DFT results

Formula & Space group & Functional & Result & measured \\
\hline
PbSiF$_6$ & R$\bar{3}$m & r2SCAN+rVV10 & net moment 0.00 μB per atom & - \\
Al$_6$ZnOs$_4$Si(101) surface & C2 & r2SCAN & surface energy 2.24 J/m² & - \\
ilmenite-type NbLiO$_3$ & - & r2SCAN & energy of formation -2.77 eV per atom & NbLiO3 (R3c): formation enthalpy = -1338 kJ/mol \\
ClF$_{2}$In & #63 & r2SCAN+rVV10 & energy of formation -2.29 eV per atom & - \\